compound	symmetry	functional	remark	magnetization M [μB/atom]
BaCo₃Ni₂	P6/mmm	DFT-HSE06	doubtful: the cell isn't fully relaxed	1.12